Calculated properties

Compound & Symmetry & Case & Method & Result \\
\hline
WCo & R-3m & (11-20) surface plane, d_slab = 8.0 Å & HSE06 & density of states within about 0.2 eV of the Fermi level 0.545 states/eV per atom; spin polarisation near the Fermi level -2.98 %; largest spin moment on one atom 2.039 μB \\
ordered AgGaS0.5Te1.5 & C2 & - & PET-OMAD-S (machine-learned potential) & shear modulus (Hill average) 17.00 GPa; Young's modulus (Hill average) 45.62 GPa; Poisson's ratio (Hill average) 0.342; longitudinal speed of sound in a polycrystal 3.480 km/s; transverse speed of sound in a polycrystal 1.707 km/s; elastic Debye temperature 189.3 K \\
Fe2Pt3Ni & P4/mmm & - & PBEsol & lattice constant a 2.679 Å; lattice constant c 11.04 Å; density 15.83 g/cm³; mean distance to the nearest neighbour 2.637 Å; shortest distance between two atoms 2.630 Å \\
Pd2Bi & Cmc21 & - & PBEsol & energy of formation -0.2 eV/atom \\